## monoclinic NbZrSe2Te2 [P2/m]
HSE06+D3(BJ) results
average DOS within approximately ±0.2 eV of the Fermi level: 0.384 states/eV per atom
modulus of rigidity (Hill average): 38.48 GPa
polycrystalline Young's modulus (Hill): 90.39 GPa
Poisson's ratio (Voigt–Reuss–Hill average): 0.174

## MoPt3Al2 [P4/mmm], on the lattice of MoRu3Al2
hybrid DFT (HSE06) results
total magnetic moment per atom: 0.13 μB/atom

## tetragonal Ca2NaAsO [P4/mmm]
DFT-LDA results
c33: 150.9 GPa
c44: 45.89 GPa
Poisson's ratio (Voigt–Reuss–Hill average): 0.190
longitudinal sound velocity v_l (polycrystalline): 6.388 km s⁻¹
shear sound speed (polycrystalline): 3.953 km s⁻¹
θ_D from the mean sound velocity: 491.4 K

## fluorite-type SrBr2
r2SCAN+D3(BJ) results
remark: without LO-TO splitting
highest optical phonon frequency at Γ: 119 cm^-1

## rhombohedral SnPb3MgTe5 [R3m]
rev-vdW-DF2 results
remark: doubtful: it includes the strain energy of another functional's geometry
ΔH_f: -0.47 eV/atom

## CaAgBi [F-43m]
vdW-DF-cx results
volume per atom: 27.0 Å³/atom

## rhombohedral SiP [R-3m]
PBEsol on HSE06 bands + spin-orbit coupling results
remark: doubtful
μ_h (300 K, directional average): 360.1 cm²/Vs
μ_h,ab (300 K): 153.6 cm²/Vs
c-axis hole mobility at 300 K: 773.0 cm²/Vs

## hexagonal AcNaSbH [P-6m2], -1% uniaxial strain parallel to [0001]
DFT (r2SCAN) results
lowest zone-centre optic mode frequency (negative when imaginary): 72.55 cm^-1

## La2ZnHg5Si2 [Amm2]
hybrid DFT (HSE06) results
calculated energy band gap: 0.00 eV

## In3Al2GaSb6 [P31m], +0.75% biaxial strain in the (0001) plane
SevenNet-0 (machine-learned potential) results
ΔE vs. the undeformed cell: 0.709 meV atom⁻¹
average of the two in-plane principal stresses (tension taken as positive): 0.464 GPa

## AlSnCu [Ima2]
hybrid DFT (HSE06) results
calculated energy band gap: 0.00 eV

## tetragonal ZnPtY2 [P4/mmm]
DFT (PBEsol) results
c13: 62.93 GPa
c33: 120.3 GPa
c44: 41.91 GPa
Poisson's ratio (Voigt–Reuss–Hill average): 0.306
longitudinal sound velocity v_l (polycrystalline): 4.041 km s⁻¹
shear sound speed (polycrystalline): 2.138 km s⁻¹

## ZrCoNiSi2 [I-4m2], -1% uniaxial strain along [001]
HISS results
total magnetic moment per atom: 0.33 μB/atom

## monoclinic TaNbAsBi [Pc]
PET-OMAD-S (machine-learned potential) results
modulus of rigidity (Hill average): 55.69 GPa
polycrystalline Young's modulus (Hill): 147.8 GPa
Poisson's ratio (Voigt–Reuss–Hill average): 0.327
longitudinal sound velocity v_l (polycrystalline): 4.301 km s⁻¹
shear sound speed (polycrystalline): 2.183 km s⁻¹
θ_D from the mean sound velocity: 269.2 K

## tetragonal CuZnCa [P4/nmm]
DFT (r2SCAN) results
ΔH_f: -0.17 eV/atom

## CaHOF [R3m], +0.8% biaxial strain in the (0001) plane
optB88-vdW results
volume per atom: 14.0 Å³/atom